First-principles data

rev-vdW-DF2//r2SCAN+rVV10 predicts that the reaction MoOF4 → MoOF3* + F* at a full inhibitor layer of (dimethylamino)trimethylsilane (bound by SiMe3(NMe2) + H* → SiC3H9* + C2H7N; 2.8 per nm²), less one molecule per cell, on amorphous SiO2 with 4.1 OH per nm² (1.45 nm² cell) (remark: not checked against measurements; an unconfirmed saddle; one patch of a glass that a learned potential made; the slab has a lower form) has a transition-state energy (relative to the separated reactants) of 0.24 eV, an activation barrier (from the adsorbed state) of 0.87 eV and a shift of the transition-state energy by the inhibitor (inhibited less uninhibited surface, each at its best site) of 0.30 eV.